Li<sub>4</sub>IBrCl<sub>2</sub> [Pmn2<sub>1</sub>] was studied in r²SCAN+rVV10, where its nearest neighbours (Li–Cl) equals 2.35 Å, its nearest neighbours (Li–Br) equals 2.49 Å and its nearest neighbours (Li–I) equals 2.72 Å.

Ca11AlAs9 [Iba2] was studied in r²SCAN, where its nearest neighbours (As–As) equals 2.50 Å, its nearest neighbours (Al–As) equals 2.53 Å and its nearest neighbours (Ca–As) equals 2.81 Å.

Within r²SCAN, ZrAu<sub>2</sub>Al<sub>2</sub> [P4/nmm] is found to have a nearest neighbours (Au–Al) of 2.39 Å and a nearest neighbours (Zr–Al) of 3.12 Å.

calcium hexaaluminate [P6<sub>3</sub>mc] was studied in r²SCAN, where its nearest neighbours (Al–O) equals 1.75 Å and its nearest neighbours (Ca–O) equals 2.62 Å.

K<sub>2</sub>U<sub>2</sub>HfTe<sub>6</sub> [C2/m] was studied in r²SCAN+rVV10, where its nearest neighbours (Hf–Te) equals 2.92 Å, its nearest neighbours (U–Te) equals 3.14 Å and its nearest neighbours (K–Te) equals 3.46 Å.

NiRh6Ir2 [P-1] was studied in r²SCAN, where its nearest neighbours (Ni–Ir) equals 2.64 Å, its nearest neighbours (Ni–Rh) equals 2.64 Å and its nearest neighbours (Rh–Rh) equals 2.64 Å.

Within r²SCAN, YSc [Pnma] is found to have a nearest neighbours (Y–Sc) of 3.39 Å.

Zr<sub>5</sub>Al [Cmmm] was studied in r²SCAN, where its nearest neighbours (Zr–Zr) equals 3.09 Å and its nearest neighbours (Zr–Al) equals 3.10 Å.

FeIrAl<sub>2</sub> [P4/mmm] was studied in r²SCAN, where its nearest neighbours (Fe–Al) equals 2.57 Å and its nearest neighbours (Ir–Al) equals 2.58 Å.

KLi<sub>2</sub>LaCl<sub>6</sub> [R3] was studied in r²SCAN+rVV10, where its nearest neighbours (Li–Cl) equals 2.49 Å, its nearest neighbours (La–Cl) equals 2.81 Å and its nearest neighbours (K–Cl) equals 3.00 Å.

Within r²SCAN+rVV10, Tl<sub>3</sub>TeS<sub>3</sub> [C2/m] is found to have a nearest neighbours (Te–S) of 2.39 Å and a nearest neighbours (Tl–S) of 2.80 Å.

TlGd(SeO<sub>4</sub>)<sub>2</sub> [P-3m1] was studied in r²SCAN, where its nearest neighbours (Se–O) equals 1.61 Å, its nearest neighbours (Gd–O) equals 2.27 Å and its nearest neighbours (Tl–O) equals 3.09 Å.